With LDA, we obtain for a sheet of InTe an ionization potential (IP) of 5.61 eV.